Simulation summary

[r2SCAN] monoclinic Li₃CrNp₂Se₆ (lithium chromium neptunium selenide) in C2/m, monoclinic: m_h at 8° to the (100) plane normal = 0.95 m₀, b-axis hole mass m_h,b = 1.1 m₀, hole mass 8° off the c-axis = 5.2 m₀
[r2SCAN+rVV10] Cs2MgCdBi2 in P-4m2: basal-plane hole effective mass = 0.28 m₀, hole effective mass along the c axis = 2.6 m₀
[r2SCAN] TlCrO4Br in C2/m: b-axis hole mass m_h,b = 1.1 m₀, hole effective mass m_h* at 2° from [100] = 13 m₀
[r2SCAN] trigonal Y₃Ga₅TiO₁₄ (yttrium gallium titanium oxide) in P321, trigonal: basal-plane hole effective mass = 23 m₀, hole effective mass along the c axis = 1.1 m₀
[r2SCAN+rVV10] TlBiO2 in C2/c: b-axis hole mass m_h,b = 1.2 m₀, m_h at 15° to the (100) plane normal = 1.2 m₀, hole mass 15° off the c-axis = 1.9 m₀
[r2SCAN+rVV10] Rb3Bi3SnS8 in R-3m: basal-plane hole effective mass = 1.3 m₀, hole effective mass along the c axis = 8.0 m₀
[r2SCAN] orthorhombic MnSc₂PuO₈ (manganese scandium plutonium oxide) in Cmmm, orthorhombic: hole effective mass along the c axis = 1.2 m₀, hole effective mass along [100] = 12 m₀
[r2SCAN] monoclinic CuMnGaSe₃ (copper manganese gallium selenide) in Cm, monoclinic: b-axis hole mass m_h,b = 0.35 m₀, hole mass 2° off the c-axis = 2.6 m₀, m_h at 2° to the (100) plane normal = 36 m₀
[r2SCAN+rVV10] triclinic C₂₀H₁₆FeN₆O₁₀ in P-1, triclinic: hole effective mass at 7° from [10−1] = 25 m₀
[r2SCAN] monoclinic TiGeO₄ in P2₁/c, monoclinic: b-axis hole mass m_h,b = 1.5 m₀, hole effective mass m_h* at 29° from [100] = 1.5 m₀, m* of holes at 29° from the normal to (001) = 2.2 m₀
[r2SCAN] orthorhombic Gd₃BiO₄Cl₄ in Amm2, orthorhombic: hole effective mass along the c axis = 1.2 m₀, hole effective mass along [100] = 1.2 m₀, b-axis hole mass m_h,b = 3.9 m₀
[r2SCAN] rhombohedral PmCu₃S₃ (promethium copper sulfide) in R-3, rhombohedral: basal-plane hole effective mass = 0.51 m₀, hole effective mass along the c axis = 1.3 m₀
[r2SCAN+rVV10] triclinic C₁₁H₁₂N₄O₃S in P-1, triclinic: hole effective mass at 20° from [1−11] = 1.7 m₀, m_h at 21° to the (100) plane normal = 3.1 m₀, hole effective mass at 17° from [10−1] = 4.2 m₀
[r2SCAN] orthorhombic Ba(BF₄)F in Amm2, orthorhombic: hole effective mass along the c axis = 6.1 m₀, b-axis hole mass m_h,b = 8.0 m₀, hole effective mass along [100] = 23 m₀
[r2SCAN+rVV10] Ba3As4O in P21/c: m_h at 8° to the (100) plane normal = 1.0 m₀, b-axis hole mass m_h,b = 1.2 m₀, hole mass 8° off the c-axis = 2.9 m₀
[r2SCAN+U+rVV10] monoclinic CsBiCrCl₆ (cesium bismuth chromium chloride) in C2, monoclinic: hole effective mass m_h* at 10° from [100] = 11 m₀
[r2SCAN] KAgCO3 in Ibca: b-axis hole mass m_h,b = 2.7 m₀, hole effective mass along the c axis = 7.2 m₀, hole effective mass along [100] = 8.6 m₀
[r2SCAN] trigonal RbTl₃(SeO₄)₂ in P-3m1, trigonal: basal-plane hole effective mass = 2.6 m₀, hole effective mass along the c axis = 6.4 m₀
[r2SCAN] trigonal Ba₃CaRu₂O₉ (barium calcium ruthenium oxide) in P-3m1, trigonal: basal-plane hole effective mass = 2.9 m₀, hole effective mass along the c axis = 4.3 m₀
[r2SCAN] tetragonal KNaWO₂F₄ in P4/nmm, tetragonal: basal-plane hole effective mass = 30 m₀, hole effective mass along the c axis = 2.5 m₀
[r2SCAN+rVV10] rhombohedral RbK₂Cu₃Sb₂ (rubidium potassium copper antimonide) in R-3m, rhombohedral: basal-plane hole effective mass = 1.3 m₀, hole effective mass along the c axis = 0.49 m₀
[r2SCAN] orthorhombic Li₂ScO₂F in Pmmn, orthorhombic: hole effective mass along [100] = 0.54 m₀, b-axis hole mass m_h,b = 2.0 m₀
[r2SCAN+rVV10] orthorhombic RaPbSe₂ (radium lead selenide) in Pmm2, orthorhombic: b-axis hole mass m_h,b = 0.26 m₀, hole effective mass along [100] = 0.90 m₀, hole effective mass along the c axis = 1.2 m₀
[r2SCAN] tetragonal CdThV₂O₈ (cadmium thorium vanadium oxide) in I-4m2, tetragonal: basal-plane hole effective mass = 4.2 m₀, hole effective mass along the c axis = 7.2 m₀
[r2SCAN+rVV10] monoclinic Pd₂AuBr₆ (palladium gold bromide) in C2/m, monoclinic: m_h at 10° to the (100) plane normal = 1.5 m₀, b-axis hole mass m_h,b = 9.2 m₀, hole mass 10° off the c-axis = 14 m₀
[r2SCAN+U] trigonal CaNi₂F₆ (calcium nickel fluoride) in P-31m, trigonal: basal-plane hole effective mass = 26 m₀, hole effective mass along the c axis = 18 m₀
[r2SCAN] monoclinic NaLi₅Br₆ (sodium lithium bromide) in C2/m, monoclinic: hole effective mass at 9° from [101] = 1.6 m₀, hole effective mass at 9° from [10−1] = 1.7 m₀, b-axis hole mass m_h,b = 1.8 m₀
[r2SCAN+rVV10] monoclinic Y₄N₂Te₃ in C2/m, monoclinic: b-axis hole mass m_h,b = 0.13 m₀, hole mass 23° off the c-axis = 0.65 m₀, hole effective mass at 12° from [101] = 4.2 m₀
[r2SCAN] CdTh(AsO4)2 in I-4m2: basal-plane hole effective mass = 3.2 m₀, hole effective mass along the c axis = 4.4 m₀
[r2SCAN] rhombohedral Ba₂Zn(BO₃)₂ in R-3m, rhombohedral: basal-plane hole effective mass = 1.2 m₀, hole effective mass along the c axis = 6.8 m₀
[r2SCAN] orthorhombic Ag₂PdCl₂F₂ in Cmce, orthorhombic: hole effective mass along the c axis = 0.63 m₀, b-axis hole mass m_h,b = 0.99 m₀, hole effective mass along [100] = 2.5 m₀
[r2SCAN] monoclinic Tl₂MnTi₂S₆ (thallium manganese titanium sulfide) in C2/m, monoclinic: b-axis hole mass m_h,b = 0.42 m₀, hole effective mass m_h* at 4° from [100] = 0.77 m₀, m* of holes at 4° from the normal to (001) = 2.5 m₀